thermal ALD of Rh on Rh(111) using sequential pulses of Rh(hfac)(CO)2, O3 and H2, doses: 10 Pa for 2 s then 100 Pa for 10 s then 100 Pa for 10 s, with 5 s purges, hfac: hexafluoroacetylacetonate
functional: a mean-field microkinetic model on r2SCAN+rVV10//rev-vdW-DF2 (worse than guessing on published processes)
remark: this model missed its lab check; the model has no sink for the precursor's carbon, so any that stays limits growth; the slab's lower magnetic state isn't used; self-limited growth
net Rh GPC at 100 °C: 1.9 atoms/nm²
net Rh GPC at 200 °C: 1.5 atoms/nm²
net Rh GPC at 300 °C: 3.9 atoms/nm²
net Rh GPC at 400 °C: 4.2 atoms/nm²